* VO2 in I4_1/amd: r²SCAN+U calculated minimum vertical gap between the valence and conduction bands 0.76 eV
* NiPdCl4 in P2/m: r²SCAN+U ΔHf -0.81 eV atom⁻¹
* Ag2RhSiSe5 in C2/m: HSE06+D3 magnetic moment 0.00 μ_B/atom
* In2B in C2/m: PET-MAD, harmonic, on a structure that the potential relaxed and DFT didn't wavenumber of the lowest-lying q = 0 optical phonon computed with an ML potential (negative for an unstable mode) -47 cm⁻¹, highest zone-centre mode wavenumber from an ML force field neglecting LO/TO splitting 998 cm⁻¹, phonon ω_min over cell-doubling q (ML potential, < 0 if imaginary) -47 cm⁻¹, frequency of the most unstable phonon mode with a machine-learned interatomic potential (negative, or 0 if all modes are stable) -47 cm⁻¹, phonon ω_max (MLIP) 1012 cm⁻¹
* orthorhombic perovskite YCoO3: hybrid DFT (HSE06) calculated minimum vertical gap between the valence and conduction bands 3.22 eV, density 6.42 g/cm³, decomposition energy (negative if stable) 32 meV per atom
* SrZrO3 in Imma: DFT (r2SCAN) density 5.41 g/cm³, decomposition energy (negative if stable) -33 meV per atom, cohesion energy 6.79 eV atom⁻¹ [experiment: SrZrO3 (perovskite, Pnma): density = 5.458 g/cm³ (from unit-cell volume)]
* Sr4TaP in P-3m1: DFT (r2SCAN) magnetic moment 0.04 μ_B/atom
* Fe5B2P(102) surface in I4/mcm: DFT (r2SCAN) vacuum work function 4.68 eV
* LiErO2 in I4_1/amd: hybrid DFT (HSE06) (remark: 4f levels left out) calculated minimum vertical gap between the valence and conduction bands 5.89 eV
* WSiO4 in C2/m: hybrid DFT (HSE06) calculated E_gap 1.11 eV
* Sr2Mg3O5 in Pmmm: DFT (r2SCAN) ΔHf -2.90 eV atom⁻¹
* Ti2AsF in Cmcm: r²SCAN+rVV10 density 5.23 g/cm³, decomposition energy (negative if stable) 522 meV per atom, cohesion energy 4.83 eV atom⁻¹, total DOS at the Fermi energy 0.23 per eV per atom
* LiMn2Ga in F-43m: DFT (r2SCAN) density 5.55 g/cm³, decomposition energy (negative if stable) -7 meV per atom, cohesion energy 2.93 eV atom⁻¹, total DOS at the Fermi energy 0.39 per eV per atom
* Pr2RhPt3 in R-3m: DFT (r2SCAN) (remark: 4f moments left out) magnetic moment 0.00 μ_B/atom
* Ba3Sr4Gd3Y3PtTe12 in R3: DFT (r2SCAN) B0 33 GPa
* In2TiF6 in P-3m1: r²SCAN+U magnetic moment 0.00 μ_B/atom